Simulation summary

| compound | symmetry | case | theory | result |
|---|---|---|---|---|
| monoclinic ordered In₀.₂₅Al₀.₇₅As₀.₂₅Sb₀.₇₅ | Pm | - | PET-MAD-S 1.6 (machine-learned potential) | G_VRH 25.98 GPa; Young's modulus (Voigt–Reuss–Hill average) 66.85 GPa; Poisson's ratio (Voigt–Reuss–Hill average) 0.286; theoretical Vickers hardness (H_v, empirical model) 3.923 GPa; polycrystalline longitudinal sound velocity 4.373 km s⁻¹; aggregate shear-wave velocity V_S 2.392 km s⁻¹ |
| rhombohedral CdGaSbSe | R3m | - | HSE06 | V/N 28.9 Å³ per atom |
| cubic MgTiPtZn | F4̄3m | - | WC | calculated electronic band gap 0.00 eV |
| Ca2LaBiO6 | C2/m | on the lattice of Ca2LaNbO6 | HISS | calculated electronic band gap 4.11 eV |